DFT results

Compound	Symmetry	System	Theory	Remark	Result
c-boron nitride	-	C-on-B substitution neighboring a B vacancy, charge +1, spin 3/2, about Cs symmetry, nucleus: B with 4 N at 1.53 to 1.58 Å, 1.53 Å from the atom with the most spin	DD-PBE0 on HSE06 geometries	-	¹¹B Fermi contact term A_iso -6.49 MHz; A_dip(¹¹B) (A∥ = A_iso + 2A_dip) 1.08 MHz; ¹¹B nuclear quadrupole coupling eQV_zz/h 0.28 MHz; net spin within the atom's Voronoi cell -0.004 electrons
MgO (magnesium oxide)	No. 225	B-on-Mg substitution neighboring a Ti-on-Mg substitution, charge -1, spin 1, about Cs symmetry, nucleus: B with 1 O at 1.35 Å, 1 Ti at 2.17 Å and 2 Mg at 2.51 Å, part of the defect, 2.17 Å from the atom with the most spin	r²SCAN on HSE06 geometries	in a test radical the isotropic part was over 25% off the all-electron value	¹¹B Fermi contact term A_iso 138 MHz; A_dip(¹¹B) (A∥ = A_iso + 2A_dip) 14.2 MHz